DFT results

Task: estimate the HSE result for the (Li_i + Zr_Hf) complex in m-HfO2.
Answer: defect magnetic moment μ in the q = +1 state 0 Bohr magnetons